DFT results

compound, space group, functional, atomic volume [Å3/atom]
Zn2Mg2La, I4/mmm, r2SCAN meta-GGA, 23.0
Cu3K2CsP2, R-3m, r2SCAN+rVV10, 23.9
Ca3Ce2UN6, C2/m, r2SCAN meta-GGA, 15.6
ZrSc3Sb2, P-4m2, r2SCAN meta-GGA, 23.3
CaTl2F4, I4/mmm, r2SCAN meta-GGA, 19.2
Ag3IrY4, R-3m, r2SCAN meta-GGA, 22.7
ordered Mg7In0.5Ga0.5, P4/mmm, r2SCAN meta-GGA, 21.9
Cs2CuC2O6, Fdd2, r2SCAN+U, 17.5
SrGeS2, C2/m, r2SCAN+rVV10, 28.4
SnHf3CN, P-3m1, r2SCAN meta-GGA, 15.2
CuPdIrTi, F-43m, r2SCAN meta-GGA, 14.0
CuNaRbBr4, P-1, r2SCAN+rVV10, 29.7
CuBaGe, Pnma, r2SCAN meta-GGA, 27.0
Ag3VS4, C2/c, r2SCAN meta-GGA, 22.1
CuK6Si2O8, P-1, r2SCAN+U, 16.9
InNiSr3O6, P21/c, r2SCAN+U, 13.6